First-principles data

Calculations on the Sb–vacancy pair (E center) (Sb_Si–Vac_Si) in Si (charge -2, spin 1/2, about D3d symmetry, nucleus: Si with 3 Si at 2.34 to 2.39 Å and 1 Sb at 2.82 Å, with the most spin, mean of 6 alike) with r2SCAN on HSE06 geometries (remark: probably depends on the cell's size; sensitive to the k-mesh) yield a net spin on the atom (in its Voronoi cell) of 0.068 electrons.

Calculations on a P substitutional on O (P_O) in m-HfO2 (charge 0, spin 1/2, on the O site with 3 Hf at a mean 2.08 Å, about C1 symmetry, nucleus: Hf with 6 O at 2.06 to 2.28 Å and 1 P at 2.45 Å, 2.45 Å from the atom with the most spin) with PBEsol on HSE06 geometries (remark: this charge is never the stable one) yield a net spin on the atom (in its Voronoi cell) of 0.054 electrons.

Calculations on a defect pair of a B substitutional on Ge and a Si vacancy defect (B_Ge–Vac_Si) in zinc-blende SiGe (an ordered alloy, charge -1, spin 1, about C3v symmetry, nucleus: Si with 4 Ge at 2.40 to 2.42 Å, 2.42 Å from the atom with the most spin, mean of 6 alike) with PBEsol on HSE06 geometries (remark: the ground state is unsure) yield a net spin on the atom (in its Voronoi cell) of 0.057 electrons.

With HSE06, we obtain for a defect pair of a F interstitial defect and a F interstitial defect (F_i–F_i) in quartz (SiO2) (space group P3_221) (charge -1, spin 1/2, about C1 symmetry, nucleus: F with 1 Si at 1.66 Å, part of the defect, 3.49 Å from the atom with the most spin) (remark: this charge is never the stable one; HSE06, which gave the structure, may spread the hole too far) a net spin on the atom (in its Voronoi cell) of 0.009 electrons and a net p spin on the atom (in its PAW sphere) of 0.009 electrons.

Calculations on an oxygen divacancy (Vac_O–Vac_O) in A-La2O3 (charge -2, spin 1, on the O site with 6 La at a mean 2.73 Å and the O site with 4 La at a mean 2.39 Å, about Cs symmetry, nucleus: La with 7 O at 2.32 to 2.74 Å, 6.64 Å from the atom with the most spin, mean of 2 alike) with r2SCAN on HSE06 geometries yield a net spin on the atom (in its Voronoi cell) of 0.005 electrons.

Calculations on Se on O's site in InGaZnO4 (space group P2/m) (Ga and Zn ordered in rows, charge +3, spin 1/2, on the O site with 1 Ga and 3 In at a mean 2.15 Å, about C1 symmetry, nucleus: Ga with 4 O at 1.81 to 1.93 Å and 1 Se at 2.63 Å, 2.63 Å from the atom with the most spin) with DD-PBE0 on HSE06 geometries (remark: this charge is never the stable one) yield a net spin on the atom (in its Voronoi cell) of 0.015 electrons.

Calculations on a native P interstitial (P_i) in indium phosphide InP (charge 0, spin 1/2, about Cs symmetry, nucleus: P with 1 P at 2.13 Å and 3 In at 2.45 to 2.94 Å, part of the defect and with the most spin) with r2SCAN on HSE06 geometries yield a net spin on the atom (in its Voronoi cell) of 0.548 electrons.

Calculations on a F interstitial defect (F_i) in c-In2O3 (charge 0, spin 1/2, about C1 symmetry, nucleus: F with 2 In at 2.12 to 2.17 Å and 1 O at 2.26 Å, part of the defect, 2.26 Å from the atom with the most spin) with r2SCAN on HSE06 geometries yield a net spin on the atom (in its Voronoi cell) of 0.085 electrons.

With PBEsol on HSE06 geometries, we obtain for a vacancy of P in zinc-blende GaP (space group F-43m) (charge +2, spin 1/2, about C3v symmetry, nucleus: Ga with 4 P at 2.35 to 2.40 Å, 6.84 Å from the atom with the most spin, mean of 3 alike) (remark: this charge is never the stable one) a net spin on the atom (in its Voronoi cell) of 0.004 electrons.

Calculations on C on Si's site next to interstitial O in beta-Si3N4 (space group P63/m) (charge -1, spin 1/2, about C1 symmetry, nucleus: Si with 4 N at 1.71 to 1.75 Å, 1.71 Å from the atom with the most spin) with PBEsol on HSE06 geometries (remark: this charge is never the stable one) yield a net spin on the atom (in its Voronoi cell) of 0.009 electrons.

With DD-PBE0 on HSE06 geometries, we obtain for a defect pair of an Al substitutional on Si and a C vacancy defect (Al_Si–Vac_C) in 4H-SiC (4H polytype, charge -2, spin 1/2, on the hexagonal site of Si and the quasi-cubic site of C, about Cs symmetry, nucleus: Si with 4 C at 1.87 to 1.90 Å, 3.13 Å from the atom with the most spin, mean of 2 alike) a net spin on the atom (in its Voronoi cell) of 0.014 electrons.

Calculations on a N vacancy defect (Vac_N) in gallium nitride GaN (charge 0, spin 1/2, about Cs symmetry, nucleus: Ga with 4 N at 1.94 to 1.95 Å, 5.57 Å from the atom with the most spin, mean of 4 alike) with DD-PBE0 on HSE06 geometries yield a net spin on the atom (in its Voronoi cell) of 0.006 electrons.

Calculations on a Si vacancy defect (Vac_Si) in zircon (ZrSiO4) (charge -3, spin 1/2, about Cs symmetry, nucleus: Si with 4 O at 1.62 to 1.63 Å, 3.74 Å from the atom with the most spin) with PBEsol on HSE06 geometries (remark: this charge is never the stable one) yield a net spin on the atom (in its Voronoi cell) of 0.011 electrons.

With DD-PBE0 on HSE06 geometries, we obtain for an As substitutional on N (As_N) in aluminum nitride AlN (charge +1, spin 1/2, about C3v symmetry, nucleus: Al with 4 N at 1.86 to 1.93 Å, 4.77 Å from the atom with the most spin, mean of 3 alike) a net spin on the atom (in its Voronoi cell) of 0.006 electrons.

Calculations on Zr on Al's site in α-Al2O3 (space group R-3c) (charge 0, spin 1/2, about C1 symmetry, nucleus: Zr with 6 O at 1.99 to 2.19 Å, part of the defect and with the most spin) with DD-PBE0 on HSE06 geometries yield a net spin on the atom (in its Voronoi cell) of 0.707 electrons.

Calculations on a defect pair of an Al substitutional on Hf and an O vacancy defect (Al_Hf–Vac_O) in hafnium zirconium oxide HfZrO4 (space group Pc) (polar orthorhombic phase, Hf and Zr in alternate (001) planes, charge 0, spin 1/2, on the O site with 2 Hf and 2 Zr at a mean 2.19 Å, about C1 symmetry, nucleus: Zr with 6 O at 2.03 to 2.26 Å, 3.52 Å from the atom with the most spin) with PBEsol on HSE06 geometries yield a net spin on the atom (in its Voronoi cell) of 0.231 electrons.